| Compound | Symmetry | Case | Functional | Remark | Result |
|---|---|---|---|---|---|
| As₂MgNi₄ | P4₂/mnm | - | PBEsol | without LO-TO splitting | maximum zone-center phonon frequency (no LO-TO splitting) 306 cm^-1 |
| Li2ClBr | P-4m2 | S substituting for Br, 1 in 8 | PBEsol | - | total magnetization of the cell 1 μB; max. atomic spin moment ms 0.399 μB |
| AgNiPd₆ | P4/mmm | neutral Pd on the Ag site (Pd_Ag), 32-atom supercell | r2SCAN | - | DOS within ~0.4 eV of EF 1.081 states/eV per atom; spin polarization ratio near the Fermi energy -44.17 %; total magnetization of the cell 11.91 μB; max. atomic spin moment ms 1.132 μB |
| AlGa₂Sr | Pnma | (001) facet, 5.7 Å thick layer | r2SCAN | - | nearest-neighbor distance averaged over all atoms 2.742 Å; height difference between the highest and lowest nuclei in the film 3.799 Å; minimum interatomic distance 2.570 Å |
| PPdTi | Pnma | - | PBEsol | - | minimum optical phonon frequency ω_min at the Γ point (imaginary modes negative) 84.73 cm^-1 |
| Ba2ZrTaO6 | Fm-3m | - | r2SCAN | - | calculated VBM–CBM gap 0.00 eV |
| AlCu₂PtSc₄ | R-3m | substitutional Ag impurity at the Cu site (Ag_Cu), site fraction 1/8 | HSE06 | - | substitutional energy 0.05 eV |
| Ba₂LiO₆Pt | Fm-3m | substitutional Pd impurity at the Pt site (Pd_Pt), site fraction 1/4 | LDA | - | DOS within ~0.4 eV of EF 0.819 states/eV per atom |